DFT results

amorphous InGaZnO4 cooled from the melt at 3 K/ps, O atom (bonded to 2 Ga and 1 Zn; 3.70 Å from the defect) at interstitial H (charge +1; as a hydroxyl; nearest metals Ga at 2.4 Å, In at 2.6 Å, Zn at 2.7 Å, Zn at 2.7 Å and Ga at 2.9 Å); DFT (r2SCAN) (remark: not checked against measurements; a learned potential made the glass; without the cell's charged background, about 0.2 eV higher per unit of positive charge; with the core hole its sign may differ); initial-state O 1s core-level shift (CLS) from the mean O binding energy in the defect-free film: 0.11 eV; initial-state ΔBE(O 1s) vs. the same atom without the defect: -0.12 eV